Q: What does r²SCAN+rVV10 give for the (102) surface of Ti2Ru4SnGe in I41/amd?
A: The γ_surf is 2.61 J/m2.

Task: estimate the DFT (r2SCAN) result for the (10-13) surface plane of hexagonal CaAs2O6 in P63/mcm, #193.
Answer: γ_surf 0.92 J/m2

Task: estimate the r²SCAN+rVV10 result for the (10-12) surface plane of hexagonal Sr5PtBi3 intermetallic in P63/mcm, #193.
Answer: γ_surf 0.71 J/m2

Task: estimate the DFT (r2SCAN) result for the (001) surface plane of orthorhombic V2O7Se in P212121, #19.
Answer: γ_surf 0.11 J/m2

Q: What does DFT-PBEsol give for the (0001) surface of K2Sc6Te9 in P-62m?
A: The γ_surf is 0.24 J/m2.

Q: What does DFT-PBEsol give for the (11-20) surface plane of hexagonal V3IrAl2 intermetallic in P6/mmm, #191?
A: The γ_surf is 2.47 J/m2.

Q: What does DFT (r2SCAN) give for the (321) surface plane of cubic scandium ruthenium arsenide Sc4Ru7As6 in Im-3m, #229?
A: The γ_surf is 1.82 J/m2.

Q: What does DFT (r2SCAN) give for the (121) surface plane of tetragonal beryllium zinc tin arsenide BeZnSn2As4 in I-4, #82?
A: The γ_surf is 0.78 J/m2.

Task: estimate the DFT (r2SCAN) result for the (011) surface plane of monoclinic PtNiGeSi in P21/m, #11 (NSP calculation).
Answer: γ_surf 1.25 J/m2

Task: estimate the r²SCAN+rVV10 result for the (001) surface of Bi4Cu4O4S5 in P2/m.
Answer: γ_surf 0.37 J/m2

Task: estimate the DFT (r2SCAN) result for the (31-1) surface plane of monoclinic Ag2Y7CaGeSi6As3 in Cm, #8.
Answer: γ_surf 1.09 J/m2

Q: What does DFT (r2SCAN) give for the (21-30) surface plane of hexagonal thorium technetium boride ThTc3B2 in P6/mmm, #191?
A: The γ_surf is 2.23 J/m2.